Simulation summary

| crystal | case | theory | remark | minimum pseudocubic lattice parameter [angstrom] | pseudocubic lattice parameter bpc, with apc ≤ bpc ≤ cpc [angstrom] | maximum pseudocubic lattice parameter [angstrom] |
|---|---|---|---|---|---|---|
| monoclinic Hf₀.₅Zr₀.₅O₂, space group P21/c, with Ba on 6.25% and Ta on 12.5% of cation sites | stress-free, one quasi-random Hf13Zr13Ta4Ba2O64 cell | r2SCAN+rVV10 | not checked against measurements; the monoclinic phase is strongly distorted | 5.148 | 5.195 | 5.424 |
| La-doped tetragonal (P42/nmc) ZrO₂ with La on 6.25% of cation sites and compensating vacancies on 1.56% of O sites | clamped to the polar phase's (001) plane at 0% biaxial strain, in its own lowest orientation, one quasi-random Zr30La2O63 cell | r2SCAN | not checked against measurements | 5.099 | 5.132 | 5.317 |
| manganese-doped HfO₂, monoclinic P21/c polymorph, 6.25% cation-site substitution, 3.12% of O sites vacant as compensation | stress-free, one quasi-random Hf30Mn2O62 cell | r2SCAN | not checked against measurements | 5.123 | 5.158 | 5.302 |
| Sr-doped tetragonal (P42/nmc) ZrO₂ with Sr on 3.12% of cation sites and compensating vacancies on 1.56% of O sites | clamped to the polar phase's (001) plane at -1% biaxial strain, in its own lowest orientation, one quasi-random Zr31SrO63 cell | r2SCAN | not checked against measurements | 5.027 | 5.133 | 5.244 |
| antipolar orthorhombic (Pbca) Hf0.5Zr0.5O2 with Sc on 12.5% of the cation sites and Ta on 12.5% of the cation sites | stress-free, one quasi-random Hf12Zr12Sc4Ta4O64 cell | r2SCAN+rVV10 | not checked against measurements | 4.983 | 5.044 | 5.212 |
| cerium-doped Hf₀.₅Zr₀.₅O₂, antipolar orthorhombic phase (Pbca), dopant concentration 6.25% of cation sites | clamped to the polar phase's (001) plane at -1% biaxial strain, in its own lowest orientation, one quasi-random Hf15Zr15Ce2O64 cell | r2SCAN+rVV10 | not checked against measurements | 5.016 | 5.117 | 5.218 |
| tetragonal Hf₀.₅Zr₀.₅O₂:Ge (P42/nmc, Ge at 6.25% of cations) | clamped to the polar phase's (111) plane at +1% biaxial strain, in its own lowest orientation, one quasi-random Hf15Zr15Ge2O64 cell | LDA | not checked against measurements; the tetragonal cell is distorted, and is tetragonal only on average | 5.012 | 5.038 | 5.144 |
| polar orthorhombic (Pca21) Hf0.5Zr0.5O2 with Y on 6.25% of the cation sites and compensating vacancies on 1.56% of the O sites | clamped to the polar phase's (001) plane at +3% biaxial strain, in its own lowest orientation, one quasi-random Hf15Zr15Y2O63 cell | r2SCAN | not checked against measurements | 4.987 | 5.219 | 5.436 |
| Hf₀.₅Zr₀.₅O₂ (Pca2₁) | clamped to the polar phase's (001) plane at -2% biaxial strain, in its own lowest orientation, one quasi-random Hf16Zr16O64 cell | LDA | not checked against measurements | 4.897 | 5.094 | 5.215 |
| tetragonal (P42/nmc) HfO2 with Al on 6.25% of the cation sites and compensating vacancies on 1.56% of the O sites, with the dopants filling adjacent cation planes in turn, normal to the polar phase's c axis | stress-free, Hf30Al2O63 cell | LDA | not checked against measurements; the tetragonal cell is distorted, and is tetragonal only on average | 5.001 | 5.024 | 5.094 |
| Ca-doped tetragonal (P42/nmc) Hf₀.₂₅Zr₀.₇₅O₂ with Ca on 3.12% of cation sites and compensating vacancies on 1.56% of O sites | stress-free, one quasi-random Zr24Hf7CaO63 cell | HSE06 | not checked against measurements | 5.082 | 5.082 | 5.188 |
| HfO₂, tetragonal, S.G. P42/nmc | clamped to the polar phase's (011) plane at -1% biaxial strain, in its own lowest orientation | PBEsol | not checked against measurements; the tetragonal cell is distorted, and is tetragonal only on average | 5.093 | 5.093 | 5.176 |
| monoclinic (P21/c) HfO2 with La on 12.5% of the cation sites, Ti on 6.25% of the cation sites and compensating vacancies on 3.12% of the O sites | stress-free, one quasi-random Hf26La4Ti2O62 cell | HSE06 | not checked against measurements | 5.174 | 5.200 | 5.353 |
| tetragonal P42/nmc phase of HfO₂ with 1.56% of the O sublattice left vacant without charge compensation | clamped to the polar phase's (001) plane at -2% biaxial strain, in its own lowest orientation, Hf32O63 cell | r2SCAN+rVV10 | not checked against measurements | 4.916 | 5.125 | 5.191 |
| Y-substituted Pbca HfO₂ (antipolar orthorhombic), Y/(all cations) = 12.5%, compensating O vacancy site fraction = 3.12% | stress-free, one quasi-random Hf28Y4O62 cell | PBEsol | - | 5.040 | 5.106 | 5.238 |
| Ca-doped tetragonal (P42/nmc) ZrO₂ with Ca on 3.12% of cation sites and compensating vacancies on 1.56% of O sites | clamped to the polar phase's (111) plane at -1% biaxial strain, in its own lowest orientation, one quasi-random Zr31CaO63 cell | r2SCAN+rVV10 | not checked against measurements | 5.083 | 5.084 | 5.191 |
| non-polar Pbcn phase of HfO₂ with 25% of the cations replaced by Zr | stress-free, one quasi-random Hf24Zr8O64 cell | LDA | - | 4.907 | 5.146 | 5.631 |
| Mg-substituted Pbca ZrO₂ (antipolar orthorhombic), Mg/(all cations) = 3.12%, compensating O vacancy site fraction = 1.56% | clamped to the polar phase's (001) plane at +3% biaxial strain, in its own lowest orientation, one quasi-random Zr31MgO63 cell | r2SCAN+rVV10 | not checked against measurements | 4.911 | 5.210 | 5.419 |
| cobalt-doped HfO₂, monoclinic P21/c polymorph, 6.25% cation-site substitution, 3.12% of O sites vacant as compensation | stress-free, one quasi-random Hf30Co2O62 cell | LDA | not checked against measurements | 5.058 | 5.115 | 5.222 |
| antipolar orthorhombic (Pbca) HfO2 with Si on 12.5% of the cation sites, with the dopants filling adjacent cation planes in turn, normal to the polar phase's b axis | stress-free, Hf28Si4O64 cell | PBEsol | not checked against measurements | 4.931 | 5.047 | 5.164 |
| antipolar orthorhombic (Pbca) ZrO2 with Gd on 6.25% of the cation sites and compensating vacancies on 1.56% of the O sites | clamped to the polar phase's (001) plane at -3% biaxial strain, in its own lowest orientation, one quasi-random Zr30Gd2O63 cell | r2SCAN+rVV10 | not checked against measurements | 4.935 | 5.118 | 5.327 |
| scandium-doped Hf₀.₅Zr₀.₅O₂, monoclinic P21/c polymorph, 6.25% cation-site substitution, 1.56% of O sites vacant as compensation | clamped to the polar phase's (001) plane at -3% biaxial strain, in its own lowest orientation, one quasi-random Hf15Zr15Sc2O63 cell | LDA | not checked against measurements | 4.846 | 5.031 | 5.354 |
| scandium-doped Hf₀.₂₅Zr₀.₇₅O₂, monoclinic P21/c polymorph, 6.25% cation-site substitution, 1.56% of O sites vacant as compensation | stress-free, one quasi-random Zr23Hf7Sc2O63 cell | r2SCAN+rVV10 | not checked against measurements | 5.127 | 5.209 | 5.285 |
| tetragonal Hf₀.₅Zr₀.₅O₂:Ti (P42/nmc, Ti at 6.25% of cations) | clamped to the polar phase's (111) plane at +3% biaxial strain, in its own lowest orientation, one quasi-random Hf15Zr15Ti2O64 cell | r2SCAN+rVV10 | not checked against measurements; the tetragonal cell is distorted, and is tetragonal only on average | 5.083 | 5.105 | 5.262 |
| titanium-doped HfO₂, antipolar orthorhombic phase (Pbca), dopant concentration 6.25% of cation sites | clamped to the polar phase's (001) plane at -1% biaxial strain, in its own lowest orientation, one quasi-random Hf30Ti2O64 cell | PBEsol | not checked against measurements | 4.949 | 5.052 | 5.167 |
| nonpolar orthorhombic Pbcn polymorph of HfO₂ at cation fractions of 12.5% Y and 12.5% Ta | stress-free, one quasi-random Hf24Y4Ta4O64 cell | r2SCAN | not checked against measurements | 4.933 | 5.241 | 5.749 |
| tetragonal (P42/nmc) ZrO2 with Cd on 3.12% of the cation sites and compensating vacancies on 1.56% of the O sites | stress-free, one quasi-random Zr31CdO63 cell | HSE06 | not checked against measurements | 5.083 | 5.083 | 5.196 |
| P21/c Hf₀.₅Zr₀.₅O₂ co-doped with 3.12% Y and 3.12% Gd on the cation sublattice, charge-compensated by vacancies on 1.56% of O sites | stress-free, one quasi-random Hf15Zr15YGdO63 cell | LDA | not checked against measurements | 5.105 | 5.167 | 5.258 |
| O-deficient, N-doped tetragonal ZrO₂ (P42/nmc) with 3.12% N on anion sites and 1.56% compensating vacancies on O sites | clamped to the polar phase's (001) plane at -2% biaxial strain, in its own lowest orientation, Zr32O61N2 cell | PBEsol | not checked against measurements | 4.953 | 5.146 | 5.178 |
| non-polar orthorhombic (Pbcn) HfO2 with Dy on 6.25% of the cation sites and compensating vacancies on 1.56% of the O sites | stress-free, one quasi-random Hf30Dy2O63 cell | r2SCAN+rVV10 | not checked against measurements | 4.964 | 5.197 | 5.639 |
| (Sc, P)-codoped t-HfO₂ (P42/nmc) with dopants on 9.38% and 9.38% of cation sites, respectively | stress-free, one quasi-random Hf26Sc3P3O64 cell | LDA | not checked against measurements; the tetragonal cell is distorted, and is tetragonal only on average | 4.965 | 5.048 | 5.102 |
| Mg-doped tetragonal (P42/nmc) HfO₂ with Mg on 6.25% of cation sites and compensating vacancies on 3.12% of O sites | clamped to the polar phase's (111) plane at 0% biaxial strain, in its own lowest orientation, one quasi-random Hf30Mg2O62 cell | LDA | not checked against measurements; the tetragonal cell is distorted, and is tetragonal only on average | 4.999 | 5.027 | 5.067 |